First-principles data

Formula & Symmetry & Case & Method & Remark & Result \\
\hline
C49 HfSi$_{2}$ & - & single-crystalline, (111) top surface, I ∥ [10$\bar{1}$], specularity parameter p = 0 at all surfaces & r²SCAN + a Boltzmann size-effect model & not checked against measurements; its bulk resistivity comes from a calculation that missed its lab check & electrical resistivity as a 5 nm thin film at 295 K 29.6 μΩ cm; electrical resistivity as a 10 nm thin film at 295 K 21.5 μΩ cm; electrical resistivity as a 20 nm thin film at 295 K 17.1 μΩ cm \\
Heusler LiAg$_{2}$In & - & single-crystalline, (001) top surface, I ∥ [110], specularity parameter p = 0 at all surfaces & r²SCAN + a Boltzmann size-effect model & not checked against measurements; its bulk resistivity comes from a calculation that missed its lab check & electrical resistivity as a 5 nm thin film at 295 K 17.8 μΩ cm; electrical resistivity as a 10 nm thin film at 295 K 12.8 μΩ cm; electrical resistivity as a 20 nm thin film at 295 K 10.0 μΩ cm \\
Li$_{2}$PdGa & F$\bar{4}$3m, no. 216 & single-crystalline, specularity parameter p = 0, average over crystal orientations & PBEsol + a Boltzmann size-effect model & not checked against measurements; its bulk resistivity comes from a calculation that missed its lab check & electrical resistivity as a 5 nm thin film at 295 K 15.9 μΩ cm; electrical resistivity as a 10 nm thin film at 295 K 12.1 μΩ cm; electrical resistivity as a 20 nm thin film at 295 K 10.1 μΩ cm; electrical resistivity as a 50 nm thin film at 295 K 8.95 μΩ cm \\
CaRh$_{2}$Ge$_{2}$ & I4/mmm, no. 139 & monocrystalline with (110) top facet, current flow in the plane of that facet and normal to [1$\bar{1}$0], zero surface specularity & r²SCAN + a Boltzmann size-effect model & not checked against measurements; its bulk resistivity comes from a calculation that missed its lab check & electrical resistivity as a 5 nm thin film at 295 K 20.1 μΩ cm; electrical resistivity as a 10 nm thin film at 295 K 14.7 μΩ cm; electrical resistivity as a 20 nm thin film at 295 K 11.7 μΩ cm \\
L10 MgIn & - & monocrystalline with (100) top facet, current flow in the plane of that facet and normal to [010], zero surface specularity & r²SCAN + a Boltzmann size-effect model & not checked against measurements; its bulk resistivity comes from a calculation that missed its lab check & electrical resistivity as a 5 nm thin film at 295 K 15.1 μΩ cm; electrical resistivity as a 10 nm thin film at 295 K 10.6 μΩ cm; electrical resistivity as a 20 nm thin film at 295 K 8.20 μΩ cm \\
LiRhIn$_{2}$ & Fm$\bar{3}$m, no. 225 & single-crystalline, specularity parameter p = 0, average over crystal orientations & PBEsol + a Boltzmann size-effect model & not checked against measurements; its bulk resistivity comes from a calculation that missed its lab check & electrical resistivity as a 5 nm thin film at 295 K 17.0 μΩ cm; electrical resistivity as a 10 nm thin film at 295 K 12.7 μΩ cm; electrical resistivity as a 20 nm thin film at 295 K 10.4 μΩ cm; electrical resistivity as a 50 nm thin film at 295 K 9.07 μΩ cm \\
D023 Al$_{3}$Zr & I4/mmm, no. 139 & orientation-averaged, single crystal, fully diffuse surfaces, D0₂₃ structure & RPBE + a Boltzmann size-effect model & not checked against measurements; its bulk resistivity comes from a calculation that missed its lab check & electrical resistivity as a 5 nm thin film at 295 K 32.0 μΩ cm; electrical resistivity as a 10 nm thin film at 295 K 22.6 μΩ cm; electrical resistivity as a 20 nm thin film at 295 K 17.3 μΩ cm; electrical resistivity as a 50 nm thin film at 295 K 14.0 μΩ cm \\
Ni$_{3}$Sn & P6$_{3}$/mmc, no. 194 & single-crystalline, (10$\bar{1}$0) top surface, I ∥ [0001], specularity parameter p = 0 at all surfaces & r²SCAN + a Boltzmann size-effect model & not checked against measurements; its bulk resistivity comes from a calculation that missed its lab check & electrical resistivity as a 5 nm thin film at 295 K 11.9 μΩ cm; electrical resistivity as a 10 nm thin film at 295 K 9.55 μΩ cm; electrical resistivity as a 20 nm thin film at 295 K 8.21 μΩ cm \\
Ta2Be & I4/mcm & averaged over orientations, single crystal with fully diffuse surfaces & RPBE + a Boltzmann size-effect model & not checked against measurements; its bulk resistivity comes from a calculation that missed its lab check & electrical resistivity as a 5 nm thin film at 295 K 47.1 μΩ cm; electrical resistivity as a 10 nm thin film at 295 K 40.6 μΩ cm; electrical resistivity as a 20 nm thin film at 295 K 37.4 μΩ cm; electrical resistivity as a 50 nm thin film at 295 K 35.6 μΩ cm \\
NiAs-type PtBi & - & monocrystalline with (11$\bar{2}$0) top facet, current flow in the plane of that facet and normal to [0001], zero surface specularity & r²SCAN + a Boltzmann size-effect model & not checked against measurements; its bulk resistivity comes from a calculation that missed its lab check & electrical resistivity as a 5 nm thin film at 295 K 19.8 μΩ cm; electrical resistivity as a 10 nm thin film at 295 K 15.1 μΩ cm; electrical resistivity as a 20 nm thin film at 295 K 12.6 μΩ cm \\
Ni$_{2}$Ga$_{3}$ & P$\bar{3}$m1, no. 164 & monocrystalline with (10$\bar{1}$0) top facet, current flow in the plane of that facet and normal to [$\bar{1}$2$\bar{1}$0], zero surface specularity & r²SCAN + a Boltzmann size-effect model & not checked against measurements; its bulk resistivity comes from a calculation that missed its lab check & electrical resistivity as a 5 nm thin film at 295 K 20.9 μΩ cm; electrical resistivity as a 10 nm thin film at 295 K 15.7 μΩ cm; electrical resistivity as a 20 nm thin film at 295 K 12.6 μΩ cm \\
LaPd$_{2}$Si$_{2}$ & I4/mmm, no. 139 & monocrystalline with (110) top facet, current flow in the plane of that facet and normal to [1$\bar{1}$1], zero surface specularity & r²SCAN + a Boltzmann size-effect model & not checked against measurements; its bulk resistivity comes from a calculation that missed its lab check & electrical resistivity as a 5 nm thin film at 295 K 32.4 μΩ cm; electrical resistivity as a 10 nm thin film at 295 K 26.7 μΩ cm; electrical resistivity as a 20 nm thin film at 295 K 23.7 μΩ cm \\
Mg & I4/mmm, no. 139 & monocrystalline with (101) top facet, current flow in the plane of that facet and normal to [11$\bar{1}$], zero surface specularity & r²SCAN + a Boltzmann size-effect model & in this method it relaxed into a higher symmetry; the lattice has imaginary phonons at 295 K in one or more functionals & electrical resistivity as a 5 nm thin film at 295 K 10.6 μΩ cm; electrical resistivity as a 10 nm thin film at 295 K 7.10 μΩ cm; electrical resistivity as a 20 nm thin film at 295 K 5.20 μΩ cm \\
Li$_{2}$IrIn & F$\bar{4}$3m, no. 216 & single-crystalline, specularity parameter p = 0, average over crystal orientations & PBEsol + a Boltzmann size-effect model & not checked against measurements; its bulk resistivity comes from a calculation that missed its lab check & electrical resistivity as a 5 nm thin film at 295 K 17.7 μΩ cm; electrical resistivity as a 10 nm thin film at 295 K 12.8 μΩ cm; electrical resistivity as a 20 nm thin film at 295 K 10.1 μΩ cm; electrical resistivity as a 50 nm thin film at 295 K 8.39 μΩ cm \\
C15 Al$_{2}$Sc & - & single-crystalline, specularity parameter p = 0, average over crystal orientations & r²SCAN + a Boltzmann size-effect model & not checked against measurements; its bulk resistivity comes from a calculation that missed its lab check & electrical resistivity as a 5 nm thin film at 295 K 29.4 μΩ cm; electrical resistivity as a 10 nm thin film at 295 K 22.7 μΩ cm; electrical resistivity as a 20 nm thin film at 295 K 19.2 μΩ cm; electrical resistivity as a 50 nm thin film at 295 K 17.1 μΩ cm \\
VRh$_{3}$ & Pm$\bar{3}$m, no. 221 & single-crystalline, specularity parameter p = 0, average over crystal orientations & PBEsol + a Boltzmann size-effect model & not checked against measurements; its bulk resistivity comes from a calculation that missed its lab check & electrical resistivity as a 5 nm thin film at 295 K 19.0 μΩ cm; electrical resistivity as a 10 nm thin film at 295 K 14.7 μΩ cm; electrical resistivity as a 20 nm thin film at 295 K 12.4 μΩ cm; electrical resistivity as a 50 nm thin film at 295 K 11.0 μΩ cm \\
Ni$_{3}$Sb & Pmmn, no. 59 & top surface (100), transport within that plane at right angles to [001], monocrystalline, completely diffuse boundary scattering, cell chosen with a < b & r²SCAN + a Boltzmann size-effect model & not checked against measurements; its bulk resistivity comes from a calculation that missed its lab check & electrical resistivity as a 5 nm thin film at 295 K 26.1 μΩ cm; electrical resistivity as a 10 nm thin film at 295 K 21.0 μΩ cm; electrical resistivity as a 20 nm thin film at 295 K 18.1 μΩ cm \\
MgPd$_{5}$P & P4/mmm, no. 123 & single-crystalline, (111) top surface, I ∥ [1$\bar{1}$0], specularity parameter p = 0 at all surfaces & r²SCAN + a Boltzmann size-effect model & not checked against measurements; its bulk resistivity comes from a calculation that missed its lab check & electrical resistivity as a 5 nm thin film at 295 K 38.8 μΩ cm; electrical resistivity as a 10 nm thin film at 295 K 26.2 μΩ cm; electrical resistivity as a 20 nm thin film at 295 K 19.3 μΩ cm \\
L12 PtCu$_{3}$ & - & single-crystalline, specularity parameter p = 0, average over crystal orientations & RPBE + a Boltzmann size-effect model & not checked against measurements; its bulk resistivity comes from a calculation that missed its lab check & electrical resistivity as a 5 nm thin film at 295 K 11.9 μΩ cm; electrical resistivity as a 10 nm thin film at 295 K 8.07 μΩ cm; electrical resistivity as a 20 nm thin film at 295 K 5.90 μΩ cm; electrical resistivity as a 50 nm thin film at 295 K 4.47 μΩ cm \\
CrB-type HfAl & Cmcm & (001) top surface, current along [100], single crystal with fully diffuse surfaces & r²SCAN + a Boltzmann size-effect model & not checked against measurements; its bulk resistivity comes from a calculation that missed its lab check & electrical resistivity as a 5 nm thin film at 295 K 18.2 μΩ cm; electrical resistivity as a 10 nm thin film at 295 K 16.0 μΩ cm; electrical resistivity as a 20 nm thin film at 295 K 15.0 μΩ cm \\
ScGe$_{2}$ & Cmcm, no. 63 & monocrystalline with (100) top facet, current flow in the plane of that facet and normal to [001], zero surface specularity & r²SCAN + a Boltzmann size-effect model & not checked against measurements; its bulk resistivity comes from a calculation that missed its lab check & electrical resistivity as a 5 nm thin film at 295 K 51.3 μΩ cm; electrical resistivity as a 10 nm thin film at 295 K 41.1 μΩ cm; electrical resistivity as a 20 nm thin film at 295 K 35.9 μΩ cm \\
CaNi$_{2}$Si & P6$_{3}$/mmc, no. 194 & monocrystalline with (11$\bar{2}$0) top facet, current flow in the plane of that facet and normal to [1$\bar{1}$00], zero surface specularity & r²SCAN + a Boltzmann size-effect model & not checked against measurements; its bulk resistivity comes from a calculation that missed its lab check & electrical resistivity as a 5 nm thin film at 295 K 96.3 μΩ cm; electrical resistivity as a 10 nm thin film at 295 K 68.3 μΩ cm; electrical resistivity as a 20 nm thin film at 295 K 53.4 μΩ cm \\
V3PN & Cmcm & (011) top surface, current along [100], single crystal with fully diffuse surfaces & r²SCAN + a Boltzmann size-effect model & not checked against measurements; its bulk resistivity comes from a calculation that missed its lab check; the mean free path is too short for Boltzmann transport to be reliable & electrical resistivity as a 5 nm thin film at 295 K 67.0 μΩ cm; electrical resistivity as a 10 nm thin film at 295 K 62.1 μΩ cm; electrical resistivity as a 20 nm thin film at 295 K 59.7 μΩ cm \\
ScNi$_{2}$Si$_{2}$ & I4/mmm, no. 139 & single-crystalline, (101) top surface, I ∥ [010], specularity parameter p = 0 at all surfaces & r²SCAN + a Boltzmann size-effect model & not checked against measurements; its bulk resistivity comes from a calculation that missed its lab check & electrical resistivity as a 5 nm thin film at 295 K 34.4 μΩ cm; electrical resistivity as a 10 nm thin film at 295 K 27.3 μΩ cm; electrical resistivity as a 20 nm thin film at 295 K 23.8 μΩ cm \\
CsCl-type PdCu & - & single-crystalline, (001) top surface, I ∥ [100], specularity parameter p = 0 at all surfaces & r²SCAN + a Boltzmann size-effect model & not checked against measurements; its bulk resistivity comes from a calculation that missed its lab check & electrical resistivity as a 5 nm thin film at 295 K 20.1 μΩ cm; electrical resistivity as a 10 nm thin film at 295 K 12.4 μΩ cm; electrical resistivity as a 20 nm thin film at 295 K 8.08 μΩ cm \\
ScRuSi & Pnma & (100) top surface, current in that plane and perpendicular to [010], single crystal with fully diffuse surfaces & r²SCAN + a Boltzmann size-effect model & not checked against measurements; its bulk resistivity comes from a calculation that missed its lab check & electrical resistivity as a 5 nm thin film at 295 K 76.4 μΩ cm; electrical resistivity as a 10 nm thin film at 295 K 72.4 μΩ cm; electrical resistivity as a 20 nm thin film at 295 K 70.5 μΩ cm \\
NbS & P-6m2 & (10-10) top surface, current in that plane and perpendicular to [-12-10], single crystal with fully diffuse surfaces & r²SCAN + a Boltzmann size-effect model & not checked against measurements; its bulk resistivity comes from a calculation that missed its lab check & electrical resistivity as a 5 nm thin film at 295 K 17.6 μΩ cm; electrical resistivity as a 10 nm thin film at 295 K 15.2 μΩ cm; electrical resistivity as a 20 nm thin film at 295 K 14.0 μΩ cm \\
Ti$_{2}$SnC MAX phase & P6$_{3}$/mmc, no. 194 & monocrystalline with (11$\bar{2}$0) top facet, current flow in the plane of that facet and normal to [1$\bar{1}$00], zero surface specularity & r²SCAN + a Boltzmann size-effect model & not checked against measurements; its bulk resistivity comes from a calculation that missed its lab check & electrical resistivity as a 5 nm thin film at 295 K 42.6 μΩ cm; electrical resistivity as a 10 nm thin film at 295 K 35.8 μΩ cm; electrical resistivity as a 20 nm thin film at 295 K 31.8 μΩ cm \\
Heusler Pd2ScAl & Fm-3m & (111) top surface, current along [10-1], single crystal with fully diffuse surfaces & r²SCAN + a Boltzmann size-effect model & not checked against measurements; its bulk resistivity comes from a calculation that missed its lab check; the lattice has imaginary phonons at 295 K in one or more functionals & electrical resistivity as a 5 nm thin film at 295 K 35.7 μΩ cm; electrical resistivity as a 10 nm thin film at 295 K 27.8 μΩ cm; electrical resistivity as a 20 nm thin film at 295 K 24.1 μΩ cm \\
Ag & - & single-crystalline, (001) top surface, I ∥ [110], specularity parameter p = 0 at all surfaces & r²SCAN + a Boltzmann size-effect model & - & electrical resistivity as a 5 nm thin film at 295 K 6.68 μΩ cm; electrical resistivity as a 10 nm thin film at 295 K 4.60 μΩ cm; electrical resistivity as a 20 nm thin film at 295 K 3.36 μΩ cm \\
Cu$_{2}$HfIn & Fm$\bar{3}$m, no. 225 & single-crystalline, (111) top surface, I ∥ [10$\bar{1}$], specularity parameter p = 0 at all surfaces & r²SCAN + a Boltzmann size-effect model & not checked against measurements; its bulk resistivity comes from a calculation that missed its lab check & electrical resistivity as a 5 nm thin film at 295 K 28.3 μΩ cm; electrical resistivity as a 10 nm thin film at 295 K 20.2 μΩ cm; electrical resistivity as a 20 nm thin film at 295 K 16.2 μΩ cm \\
eta2-CuAl & - & monocrystalline with (010) top facet, current flow in the plane of that facet and normal to [001], zero surface specularity & r²SCAN + a Boltzmann size-effect model & not checked against measurements; its bulk resistivity comes from a calculation that missed its lab check & electrical resistivity as a 5 nm thin film at 295 K 15.4 μΩ cm; electrical resistivity as a 10 nm thin film at 295 K 11.8 μΩ cm; electrical resistivity as a 20 nm thin film at 295 K 9.34 μΩ cm \\